crystal & space group & functional & mean Bader charge (Gd) [e] & mean Bader charge (Cr) [e] & mean Bader charge (Br) [e] \\
\hline
GdCrBr6 & C2 & r2SCAN+U+rVV10 & 2.00 & 1.49 & -0.58 \\